Calculated properties

When HfTiRu₆C in #216 is calculated with vdW-DF-cx (remark: doubtful: it includes the strain energy of another functional's geometry), the energy of mixing from Hf2Ru6C and Ti2Ru6C in the Fm-3m structure is 10.31 meV/atom.
When tellurium-site bromine (site 1 of 3) in a sheet of Pt₄S₂Se₃Te₃ (sublattice concentration 1/6) is calculated with HSE06+D3(BJ) (remark: doubtful: it includes the strain energy of another functional's geometry), the substitution energy is 0.36 eV.
We ran AM05 on BeZnCuGaSe₄ in #82 (remark: doubtful: it includes the strain energy of another functional's geometry) and found that its energy of mixing from Be2CuGaSe4 and Zn2CuGaSe4 in the I-42m structure is -2.548 meV/atom.
We ran HSE06 on tungsten-site chromium (3-fold site) in Nb₂WAlC₂ in #156 (sublattice concentration 1/8) (remark: doubtful: the cells may differ in a second way, such as a distortion that only some of them made, so their differences needn't come from the stated change) and found that its density of states within about 0.4 eV of the Fermi level is 0.316 states/eV per atom.
We ran HSE06 on Mg₃Pd₂Au₄Zn₃ in #44 and found that its volume is 16.1 Å³/atom.
We ran PET-OMAD-S (machine-learned potential) on Nb₄RhPt₃ in #123 and found that its elastic constant C44 is 134.4 GPa, its Poisson's ratio (Hill average) is 0.290, its longitudinal speed of sound in a polycrystal is 5.106 km/s, its transverse speed of sound in a polycrystal is 2.778 km/s and its elastic Debye temperature is 368.6 K.
When MgYPdAu in #216 is calculated with r²SCAN, the lattice constant a is 6.808 Å, the density is 8.768 g/cm³, the mean distance to the nearest neighbour is 2.948 Å and the shortest distance between two atoms is 2.948 Å.
When the (001) surface of USb in Fm-3m (18.3 Å film) is calculated with PBEsol+SOC, the theoretical band gap is 0.00 eV. Experimentally, bulk USb (NaCl type, Fm-3m) has a band gap of 0 eV (metallic, no gap).